Computed values

Formula	Space group	Case	Theory	Electron work function [eV]
cobalt monoboride	Pnma	(211) facet, non-spin-polarized	DFT (r2SCAN)	5.09